Simulation summary

CrMnPd6 (space group P4/mmm) was studied in AM05, where its D(E) averaged from about 0.4 eV below to about 0.4 eV above E_F equals 1.241 states/eV per atom, its spin polarisation of the electronic states near the Fermi level equals 34.88 % and its largest on-site spin moment equals 3.884 μB.
A neutral Y vacancy (VY) in Y2TaNbSi2 (space group P-4m2) (24-atom cell) was studied in vdW-DF3-opt2, where its D(E) averaged from about 0.4 eV below to about 0.4 eV above E_F equals 0.703 states/eV per atom.